At the DFT-PBEsol level, Y3MnAl3Ga2 (P-62m) shows a magnetic moment of 0.3 μB per atom.
At the DFT (r2SCAN) level, Au4CoRu4 (I4/mmm, no. 139) (-3.6% isotropic strain within the (100) plane) shows a magnetic moment of 0.5 μB per atom.